Computed values

At the rev-vdW-DF2 level, the decomposition of *RuH₂(PF₃)₄ to *RuH₂(PF₃)₃ and *PF₃ on CO-modified Ru(0001) (CO coverage 5.7 nm⁻²) (surface cell area 1.59 nm²) (remark: this method missed its lab check on clean surfaces' barriers; further bonds break past the saddle) shows an activation energy of the reverse reaction from the separately adsorbed products of 1.79 eV and an E_a,app (from the gas-phase reactant) of -1.73 eV. At the rev-vdW-DF2 level, the elementary step MoF₆* → MoF₅* + F* on B-covered Mo(110) with 23.2 preadsorbed B atoms per nm² (surface cell area 1.12 nm²) (remark: this method missed its lab check on clean surfaces' barriers; a ligand has nearly left the adsorbed molecule; only an estimate, as no saddle converged) shows an activation energy of the reverse reaction from the separately adsorbed products of 1.89 eV. According to r2SCAN+rVV10//rev-vdW-DF2, the reaction Ni(Me-amd)2* → Ni(Me-amd)* + Me-amd* on Al/Ni-terminated NiAl(110) precovered with 4.9 CN per nm² (1.64 nm² cell, Me-amd: N,N'-dimethylacetamidinate) (remark: the same calculation in rev-vdW-DF2 missed its lab check on clean surfaces' barriers; the saddle has no imaginary mode on a rigid slab; the barrier may be too low, as DFT didn't follow the whole path) has an activation energy of the reverse reaction from the separately adsorbed products of 2.01 eV and an E_a,app (from the gas-phase reactant) of -2.58 eV. According to optB88-vdW//rev-vdW-DF2, the reaction Rh(acac)3* → Rh(CH3C(O)CHC(CH2)O)(acac)2* + H* on Rh(111) precovered with 23.5 B per nm² (1.57 nm² cell, acac: acetylacetonate) (remark: the same calculation in rev-vdW-DF2 missed its lab check on clean surfaces' barriers; the surface itself rearranges; the layer rearranges into a higher form than its reference, and a lower one may exist; the layer has a lower arrangement that the search missed; the search may have missed a lower arrangement of the layer) has an activation energy of the reverse reaction from the separately adsorbed products of 3.73 eV. According to RPBE//rev-vdW-DF2, Si₂Cl₆* dissociation to SiCl₂SiCl₃* and Cl* on the Ni/Si-terminated NiSi(111) surface with 2.6 preadsorbed Si atoms per nm² (surface cell area 1.16 nm²) has an activation energy of the reverse reaction from the separately adsorbed products of 1.58 eV and an E_a,app (from the gas-phase reactant) of 1.16 eV. According to RPBE//rev-vdW-DF2, SiCl₄* → SiCl₃* + Cl* on O-precovered, Si-terminated tetragonal MoSi₂(112) (12.1 O/nm²) (surface cell area 1.24 nm²) (remark: the surface itself rearranges; the layer rearranges into a lower form than its reference; the layer has a lower arrangement that the search missed; may include a further rebuilding of the surface) has an activation energy of the reverse reaction from the separately adsorbed products of 1.41 eV. At the RPBE//rev-vdW-DF2 level, the reaction Co(CH2CHCH2)(CO)3* → Co(CH2CHCH2)(CO)2* + CO* on Co/Si-terminated CoSi(100) precovered with 3.8 CO per nm² (surface cell area 1.56 nm²) (remark: an adsorbed state may be short-lived; the barrier may be too high, as the path starts above the reactants' lowest state; an earlier saddle may be higher) shows an activation energy of the reverse reaction from the separately adsorbed products of 2.33 eV. According to RPBE//rev-vdW-DF2, the reaction OH* → H* + O* on Al-terminated RuAl(100) precovered with 20.5 O per nm² (surface cell area 1.07 nm²) (remark: the surface itself rearranges; an adsorbed state may be short-lived; the layer has a lower arrangement that the search missed; the barrier may be too high, as the path starts above the reactants' lowest state; the saddle has no imaginary mode on a rigid slab; may include a further rebuilding of the surface) has an activation energy of the reverse reaction from the separately adsorbed products of 2.14 eV. At the optB88-vdW//rev-vdW-DF2 level, bond scission in CHCHCHCC* giving CHCHCH* and C2* on the Si-terminated (111) facet of CoSi₂ bearing 16.1 Si adatoms per nm² (surface cell area 1.12 nm²) (remark: the same calculation in rev-vdW-DF2 missed its lab check on clean surfaces' barriers; the surface itself rearranges; the products may have a lower form, or attract) shows an activation energy of the reverse reaction from the separately adsorbed products of 0.22 eV. According to RPBE//rev-vdW-DF2, the reaction Ir(acac)(CO)2* → Ir(CH3C(O)CC(CH3)O)(CO)2* + H* on Ir(111) precovered with 5.6 CO per nm² (1.61 nm² cell, acac: acetylacetonate) has an activation energy of the reverse reaction from the separately adsorbed products of 1.73 eV and an E_a,app (from the gas-phase reactant) of 2.55 eV. At the optB88-vdW//rev-vdW-DF2 level, the reaction CHC* → CH* + C* on Al/Sc-terminated Al3Sc(111) precovered with 13.8 N per nm² (surface cell area 1.16 nm²) (remark: the same calculation in rev-vdW-DF2 missed its lab check on clean surfaces' barriers; the surface itself rearranges; the layer rearranges into a higher form than its reference, and a lower one may exist; an adsorbed state may be short-lived; an adsorbed atom has sunk below the surface; the layer has a lower arrangement that the search missed; the barrier may be too high, as the path starts above the reactants' lowest state; counts from the reactant's rearranged layer; the top may be too high, as its layer is in a higher form than the reactant's; the layer is metastable) shows an activation energy of the reverse reaction from the separately adsorbed products of 2.66 eV. According to r2SCAN+rVV10//rev-vdW-DF2, the surface reaction Si₂H₆(ad) → SiH₃SiH₂(ad) + H(ad) on the Si termination of C54-TiSi₂(111) in the presence of 8.8 preadsorbed Br atoms per nm² (surface cell area 1.36 nm²) (remark: the same calculation in rev-vdW-DF2 missed its lab check on clean surfaces' barriers; the surface itself rearranges; the layer rearranges into a higher form than its reference, and a lower one may exist; an adsorbed state may be short-lived; the layer has a lower arrangement that the search missed; the search may have missed a lower arrangement of the layer; may include a further rebuilding of the surface; the layer is metastable) has an activation energy of the reverse reaction from the separately adsorbed products of 1.33 eV.